Computed values

rev-vdW-DF2 run on HCOO on acac-precovered Rh(211) (1.7 acac/nm²), 1.78 nm² cell, acac: acetylacetonate (remark: this method missed its lab check on clean surfaces; the clean surface's cell may differ in width) finished: change in adsorption energy from the clean surface (positive if weaker) = 0.00 eV
RPBE//rev-vdW-DF2 run on OH on acac-precovered Mo(321) (1.8 acac/nm²), 1.67 nm² cell, acac: acetylacetonate (remark: the same calculation in rev-vdW-DF2 missed its lab check on clean surfaces; the layer has a lower arrangement that the search missed; the clean surface's cell may differ in width) finished: change in adsorption energy from the clean surface (positive if weaker) = 0.15 eV
RPBE//rev-vdW-DF2 run on CH₃CH₂O* on Ru(0001) bearing 3.1 pre-adsorbed N,N′-dimethylacetamidinate (Me-amd) ligands per nm², 1.59 nm² cell, Me-amd: N,N'-dimethylacetamidinate (remark: the same calculation in rev-vdW-DF2 missed its lab check on clean surfaces; the clean surface's cell may differ in width) finished: change in adsorption energy from the clean surface (positive if weaker) = 1.40 eV
rev-vdW-DF2 run on H₂O adsorbed on Ir(211) precovered with 1.6 hfac per nm², 1.82 nm² cell, hfac: hexafluoroacetylacetonate (remark: this method missed its lab check on clean surfaces; the clean surface's cell may differ in width) finished: change in adsorption energy from the clean surface (positive if weaker) = -0.42 eV